ZnSnO$_3$ (space group #12)
functional: MACE-MPA-0 (machine-learned potential)
remark: without LO-TO splitting
highest Γ-point phonon frequency: 630 cm-1

HfWCN (space group P3m1)
functional: PBEsol
remark: without LO-TO splitting
highest Γ-point phonon frequency: 727 cm-1

HfSnS$_2$Se$_2$ (space group #6)
functional: LDA
remark: without LO-TO splitting
highest Γ-point phonon frequency: 314 cm-1

ScGaO$_3$ (space group #12)
functional: PBE
remark: without LO-TO splitting
highest Γ-point phonon frequency: 698 cm-1

Sc5InN6 (space group C2/m)
functional: PET-OMat-S (machine-learned potential)
remark: without LO-TO splitting
highest Γ-point phonon frequency: 606 cm-1

InGa$_4$P$_3$As$_2$ (space group #160)
functional: MACE-MPA-0+D3(BJ) (machine-learned potential)
remark: without LO-TO splitting
highest Γ-point phonon frequency: 365 cm-1

ScTaS$_6$ (space group #6)
functional: LDA
remark: without LO-TO splitting
highest Γ-point phonon frequency: 508 cm-1

KLaTi2O6 (space group I-42m)
functional: MACE-MPA-0 (machine-learned potential)
remark: without LO-TO splitting
highest Γ-point phonon frequency: 784 cm-1

TiTaW$_2$ (space group #35)
functional: LDA
remark: without LO-TO splitting
highest Γ-point phonon frequency: 229 cm-1

CoCu$_2$ (space group #164)
functional: EAM (force field)
remark: without LO-TO splitting
highest Γ-point phonon frequency: 255 cm-1

MgCdZnO$_3$ (space group #156)
functional: PBE
remark: without LO-TO splitting
highest Γ-point phonon frequency: 510 cm-1

TiTaC (space group R3m)
functional: PET-OMat-S (machine-learned potential)
remark: without LO-TO splitting
highest Γ-point phonon frequency: 655 cm-1

W6Mo (space group C2/m)
functional: EAM (force field)
remark: without LO-TO splitting
highest Γ-point phonon frequency: 255 cm-1

InAl4 (space group I4/mmm)
functional: PET-OMat-S (machine-learned potential)
remark: without LO-TO splitting
highest Γ-point phonon frequency: 280 cm-1

MnCoCuAl (space group #99)
functional: PBE
remark: not the ground state; without LO-TO splitting
highest Γ-point phonon frequency: 326 cm-1

Ge$_5$Si$_3$C$_2$ (space group #160)
functional: MACE-MPA-0 (machine-learned potential)
remark: without LO-TO splitting
highest Γ-point phonon frequency: 554 cm-1